Computed values

## LaScGe₂Si₂ (No. 3)
PET-OMAD-S (machine-learned potential) results
remark: doubtful: the cell and its end members may not have kept one structure
mixing energy relative to LaGeSi and ScGeSi in the I4̄m2 structure: 49.69 meV per atom